a crystalline MoScN2 gate on amorphous HfO2, with 7 interfacial O atoms per nm² was studied in r²SCAN (remark: a learned potential made the glass), where its Φ_m of the separated electrode equals 5.147 eV.

crystalline Ta3YN4 on amorphous Al2O3 was studied in r²SCAN (remark: a learned potential made the glass), where its Φ_m of the separated electrode equals 3.035 eV and its unrelaxed work of separation equals 1.208 J/m².

crystalline NbAlN2 on amorphous Al2O3 with 7 O/nm² between them was studied in r²SCAN (remark: a learned potential made the glass), where its Φ_m of the separated electrode equals 5.583 eV.

Within r²SCAN, a crystalline Pt3Ti gate on amorphous ZrO2 (remark: a learned potential made the glass) is found to have a Φ_m of the separated electrode of 4.163 eV and an unrelaxed work of separation of 3.619 J/m².

Within r²SCAN, crystalline Ta3ZrN4 on amorphous Al2O3 with 7 O/nm² between them (remark: a learned potential made the glass) is found to have a Φ_m of the separated electrode of 5.535 eV.

CoPt on amorphous HfO2 was studied in r²SCAN (remark: a learned potential made the glass), where its Φ_m of the separated electrode equals 4.797 eV and its unrelaxed work of separation equals 1.651 J/m².

Within r²SCAN, a largely disordered Ca3Pd gate on amorphous HfO2, with 2 interfacial O atoms per nm² (remark: a learned potential made the glass) is found to have a Φ_m of the separated electrode of 2.949 eV and an unrelaxed work of separation of 3.152 J/m².

Within r²SCAN, a crystalline NbTaN2 gate on amorphous ZrO2, with 4.5 interfacial O atoms per nm² (remark: a learned potential made the glass) is found to have a Φ_m of the separated electrode of 6.362 eV.

a crystalline MoWC2 gate on amorphous ZrO2, with 4.5 interfacial O atoms per nm² was studied in r²SCAN (remark: a learned potential made the glass), where its Φ_m of the separated electrode equals 5.479 eV.

a crystalline Mo3Tl gate on amorphous HfO2, with 7 interfacial O atoms per nm² was studied in r²SCAN (remark: a learned potential made the glass), where its Φ_m of the separated electrode equals 4.913 eV and its unrelaxed work of separation equals 2.030 J/m².

Within r²SCAN, a crystalline Pt gate on amorphous HfO2 (remark: a learned potential made the glass) is found to have a Φ_m of the separated electrode of 5.739 eV and an unrelaxed work of separation of 1.366 J/m².

crystalline Ti on amorphous HfSiO4 with 7 O/nm² between them was studied in r²SCAN (remark: a learned potential made the glass), where its Φ_m of the separated electrode equals 4.132 eV and its unrelaxed work of separation equals 1.971 J/m².

Within r²SCAN, a crystalline Cu3Pt gate on amorphous HfO2, with 2 interfacial O atoms per nm² (remark: a learned potential made the glass) is found to have a Φ_m of the separated electrode of 5.729 eV and an unrelaxed work of separation of 1.778 J/m².

Within r²SCAN, a crystalline Ta3ZrC4 gate on amorphous ZrO2, with 4.5 interfacial O atoms per nm² (remark: a learned potential made the glass) is found to have a Φ_m of the separated electrode of 5.034 eV.

a crystalline Ti3Nb gate on amorphous ZrO2, with 7 interfacial O atoms per nm² was studied in r²SCAN (remark: a learned potential made the glass), where its Φ_m of the separated electrode equals 4.428 eV and its unrelaxed work of separation equals 3.995 J/m².

Within r²SCAN, crystalline Ta3Ru on amorphous HfO2 with 7 O/nm² between them (remark: a learned potential made the glass) is found to have a Φ_m of the separated electrode of 4.822 eV and an unrelaxed work of separation of 2.795 J/m².

a largely disordered AlHf gate on amorphous Al2O3, with 4.5 interfacial O atoms per nm² was studied in r²SCAN (remark: a learned potential made the glass), where its Φ_m of the separated electrode equals 4.024 eV.

a crystalline Ru3Sc gate on amorphous Al2O3, with 7 interfacial O atoms per nm² was studied in r²SCAN (remark: a learned potential made the glass), where its Φ_m of the separated electrode equals 3.450 eV and its unrelaxed work of separation equals 3.089 J/m².

Within r²SCAN, a MoSc gate on amorphous Al2O3 (remark: a learned potential made the glass) is found to have a Φ_m of the separated electrode of 3.093 eV and an unrelaxed work of separation of 3.936 J/m².

Within r²SCAN, a crystalline PdTc gate on amorphous HfO2, with 4.5 interfacial O atoms per nm² (remark: a learned potential made the glass) is found to have a Φ_m of the separated electrode of 5.828 eV and an unrelaxed work of separation of 2.290 J/m².

Within r²SCAN, crystalline Al3Ta on amorphous Al2O3 with 2 O/nm² between them (remark: a learned potential made the glass) is found to have a Φ_m of the separated electrode of 4.237 eV and an unrelaxed work of separation of 1.834 J/m².

Pt3Mn on amorphous Al2O3 was studied in r²SCAN (remark: a learned potential made the glass), where its Φ_m of the separated electrode equals 5.089 eV and its unrelaxed work of separation equals 1.359 J/m².

Within r²SCAN, a crystalline WN gate on amorphous HfSiO4 (remark: a learned potential made the glass) is found to have a Φ_m of the separated electrode of 4.917 eV and an unrelaxed work of separation of 0.674 J/m².

Within r²SCAN, a crystalline ZrN gate on amorphous HfO2, with 4.5 interfacial O atoms per nm² (remark: a learned potential made the glass) is found to have a Φ_m of the separated electrode of 5.169 eV.